At the DFT-r2SCAN level, a randomly mixed alloy of (Sc0.625Gd0.375)2O3 (Ia-3) shows an average volume per atom of 13.3 A^3/atom.
At the DFT-r2SCAN level, trigonal Cd2EuP2 (P-3m1) shows an average volume per atom of 23.1 A^3/atom.
According to DFT-r2SCAN, a neutral Pt vacancy in Sc2NiPtC (P4/mmm) (Pt-rich) has a formation energy before geometry optimization of 2.33 eV and a variation of the total magnetic moment of 0.0 Bohr magnetons.
According to r2SCAN with HSE06 band edges, La on Ca's site in rhombohedral Ca3SiO5 (R3m) (site 9b at 0.17 0.83 0.78, in the growth that favours it most) (remark: further charges may be stable; The perfect crystal gains by a distortion that a defect or a carrier set off in another calculation, so it is probably unstable at 0 K, and these numbers are for the undistorted form) has an E_form (EF at midgap) of -0.60 eV.
According to r2SCAN+rVV10, a v_Cl^0 center in rhombohedral Ba8As4Br3Cl (R-3m) (Cl-rich) has a defect formation energy of 4.86 eV.
According to r2SCAN with HSE06 band edges, a Si_Ga center in tetragonal AlGaP2 (P-4m2) (under the most favorable growth conditions for the defect) has an E_form (EF at midgap) of 0.06 eV.
At the r2SCAN+rVV10 with HSE06 band edges level, a v_Rb center in monoclinic Rb2GeS3 (C2/m) (Wyckoff position 4i (0.08, 0, 0.36)) (remark: further charges may be stable) shows a number of unpaired electrons (q = 0) of 1 and a number of unpaired electrons (q = -1) of 0.00.
At the DFT-r2SCAN level, a (107)-oriented surface of tetragonal Cu4Zr3Si6 (I4/mmm) (terminated by Cu over ZrSi) shows a work function φ of 4.43 eV.
According to DFT-r2SCAN, a (111)-oriented surface of cubic GaLa3 (Pm-3m) (terminated by GaLa3 over GaLa3) has a work function φ of 2.99 eV.
According to r2SCAN+rVV10, a (100)-oriented surface of monoclinic SnP2O6 (P21/c) (terminated by Sn over O, from the bulk band edges) has a CBM depth below vacuum of 1.99 eV.
At the DFT-r2SCAN level, a (100)-oriented surface of tetragonal FeMoV4 (P4/mmm) (terminated by a half layer of V2Mo over V2Fe) shows a direction-averaged surface stress (tensile positive) of 1.5 N/m.
According to DFT-HSE06, a (100)-oriented surface of tetragonal VGaO4 (I-4) (terminated by O over O and GaV, from the bulk band edges) has a CBM depth below vacuum of 4.79 eV.
At the r2SCAN with HSE06 band edges level, a v_La center in cubic Cu3La3Sb4 (I-43d) (under the most favorable growth conditions for the defect) shows a formation energy in the 0 charge state with the Fermi level at the valence band maximum of 2.72 eV, a formation energy in the -1 charge state with the Fermi level at the valence band maximum of 2.77 eV, a formation energy in the -2 charge state with the Fermi level at the valence band maximum of 2.93 eV and a formation energy in the -3 charge state with the Fermi level at the valence band maximum of 3.17 eV.
According to r2SCAN with HSE06 band edges, a Zn_Se center in monoclinic Zn2MgSe3 (Cc) (4a site at (0.37, 0.24, 0.63)) (remark: further charges may be stable) has a (+/2+) CTL above the VBM of 1.47 eV, a (+/2+) CTL below the CBM of 1.31 eV, a (0/+) CTL above the VBM of 1.62 eV, a (0/+) CTL below the CBM of 1.16 eV, a (−/0) CTL above the VBM of 2.42 eV and a (−/0) CTL below the CBM of 0.37 eV.
At the r2SCAN on a learned potential's paths level, Se migration by the interstitial mechanism in Pd5InSe (P4/mmm) (path: the easiest) shows an activation energy for migration of 1.40 eV.
According to DFT-HSE06, the (010) surface of NaLa2IrO6 (P21/c) (ending in O over O and La, from the bulk band edges) has an E_vac − E_VBM of 5.65 eV.
At the DFT-r2SCAN level, a (010)-oriented surface of triclinic TiHf3O8 (P-1) (terminated by 2 O over 2 O and 2 Hf) shows a shift of the outer O atoms toward the vacuum, relative to the slab midplane of -0.11 angstrom.
According to r2SCAN with HSE06 band edges, a v_P center in tetragonal AlGa3P4 (I-42m) (under the most favorable growth conditions for the defect) (remark: further charges may be stable) has a formation energy in the +3 charge state with the Fermi level at the valence band maximum of 1.35 eV, a formation energy in the +2 charge state with the Fermi level at the valence band maximum of 1.54 eV, a formation energy in the +1 charge state with the Fermi level at the valence band maximum of 1.67 eV, a formation energy in the 0 charge state with the Fermi level at the valence band maximum of 2.96 eV, a formation energy in the -1 charge state with the Fermi level at the valence band maximum of 4.27 eV and a formation energy in the -2 charge state with the Fermi level at the valence band maximum of 6.45 eV.
According to r2SCAN with HSE06 band edges, a v_O center in triclinic Al17O21N3 (P1) (under growth conditions most conducive to the defect, on the 1a site at (0.84, 0.58, 0.82)) (remark: further charges may be stable) has a formation energy in the +2 charge state with the Fermi level at the valence band maximum of -3.43 eV, a formation energy in the +1 charge state with the Fermi level at the valence band maximum of -1.23 eV and a formation energy in the 0 charge state with the Fermi level at the valence band maximum of 1.58 eV.
According to DD-RSH-CAM, a C_P center in monoclinic Zn2Si2AsP3 (C2) (2b site (0, 0.74, 0.5)) has a (−/0) CTL above the VBM of 0.04 eV and a (−/0) CTL below the CBM of 1.90 eV.
According to r2SCAN with HSE06 band edges, a v_Rb center in hexagonal MgRbF3 (P63/mmc) (4f site at (1/3, 2/3, 0.1), at the chemical potential limit minimizing the defect formation energy) (remark: further charges may be stable) has an E_form (EF at midgap) of -1.09 eV.
According to DFT-r2SCAN, a v_Ge^0 center in tetragonal Sc11Ge10 (I4/mmm) (8h site at (0.38, 0.38, 0), Ge-rich conditions) has a formation energy before geometry optimization of 0.85 eV and a variation of the total magnetic moment of 0.0 Bohr magnetons.
According to DD-RSH-CAM, a Zn_C center in 4H-SiC (P63mc) (Wyckoff site 2b, x = 1/3, y = 2/3, z = 0.44) (remark: further charges may be stable) has a (3+/4+) CTL above the VBM of 0.48 eV, a (3+/4+) CTL below the CBM of 2.88 eV, a (2+/3+) CTL above the VBM of 0.78 eV, a (2+/3+) CTL below the CBM of 2.58 eV, a (+/2+) CTL above the VBM of 1.09 eV and a (+/2+) CTL below the CBM of 2.27 eV.
According to DFT-r2SCAN, ZrNb2C2 (Immm) has a distance between the nearest niobium and carbon atoms of 2.18 angstrom and a distance between the nearest zirconium and carbon atoms of 2.33 angstrom.